Simulation summary

formula & space group & case & measured & functional & remark & formation energy [eV atom⁻¹] \\
\hline
K7Au5Sb4O16 & P2 & - & - & r2SCAN & - & -1.29 \\
Ba4SrCdN2Bi2 & Cmmm, orthorhombic & - & - & LAK & doubtful: it includes the strain energy of another functional's geometry & -0.78 \\
Mn3Pd5 & P2/m, monoclinic & - & - & BEEF-vdW & doubtful: it includes the strain energy of another functional's geometry & -0.26 \\
C8H7IO2Ru & P-1 & - & - & optB88-vdW & doubtful: it includes the strain energy of another functional's geometry & -0.22 \\
Ti2Ir6B & Fm-3m, cubic & - & - & AM05 & doubtful: it includes the strain energy of another functional's geometry & -0.69 \\
Ta3PdPt2 & P4/mmm & - & - & r2SCAN & - & -0.55 \\
SrZrO3 & R-3c, rhombohedral & - & SrZrO3 (Pnma): formation enthalpy -3.665 eV/atom (298 K) & RPA@r²SCAN & - & -3.58 \\
LaCeNi2Bi2 & P-4m2 & - & - & r2SCAN & doubtful: it includes the strain energy of another functional's geometry & -0.74 \\
InGeSb & R3m, rhombohedral & - & - & PBEsol & - & 0.07 \\
Hf3NbC2Si2 & P3m1, trigonal & - & - & PET-OMat-S (machine-learned potential) & - & -0.76 \\
GeSb2S4 & I-4m2 & - & - & PBEsol & - & -0.20 \\
NaLuRhSb & P-43m, cubic & - & - & PET-MAD-S 1.6 (machine-learned potential) & - & -0.53 \\
Ta4IrAg3 & Pmmm & - & - & HSE06 & - & 0.18 \\
MnSn2TaO8 & Imm2, orthorhombic & - & - & AM05 & doubtful: it includes the strain energy of another functional's geometry & -1.91 \\
Co6PtGe4 & P3m1 & - & - & BEEF-vdW & doubtful: it includes the strain energy of another functional's geometry & -0.03 \\
Ta3B2 & P4/mbm, tetragonal & - & - & PBEsol & - & -0.72 \\
IrPt & I41/amd, tetragonal & - & - & RPA@PBEsol & doubtful: it includes the strain energy of another functional's geometry & 0.05 \\
Ba4PdCuZn2 & P-6m2, hexagonal & - & - & HSE06+D3(BJ) & - & -0.22 \\
TiVPt14 & Imm2, orthorhombic & - & - & r2SCAN & - & -0.30 \\
Au3NO3Se & R3c, rhombohedral & - & - & vdW-DF-cx & doubtful: it includes the strain energy of another functional's geometry & 0.27 \\
Au3Zn & Immm, orthorhombic & - & - & r2SCAN & - & -0.13 \\
Mg2GdAg & I4/mmm, tetragonal & - & - & PET-OMat-S (machine-learned potential) & - & -0.10 \\
SrIn & R-3m & started as CuPt type & - & PET-OMAD-S (machine-learned potential) & - & -0.21 \\
SiPdGe & Pnma, orthorhombic & - & - & PBEsol & - & -0.22 \\